DFT results

Nb3Si2 [P4/mbm], Ca substituting for Nb (6-fold site), 1 in 18 by GGA-PBEsol → average DOS within approximately ±0.4 eV of the Fermi level 0.524 states/eV per atom